DFT results

1. C (Fd-3m), B on C's site next to a vacancy of C, charge -1, spin 1, about C3v symmetry, nucleus: C with 4 C at 1.54 to 1.56 Å, 2.46 Å from the atom with the most spin, mean of 3 alike: PBEsol on HSE06 geometries isotropic ¹³C hyperfine coupling a 12.3 MHz, axial ¹³C hyperfine coupling b (A∥ = a + 2b) 1.83 MHz, net spin on the atom (in its Voronoi cell) 0.028 electrons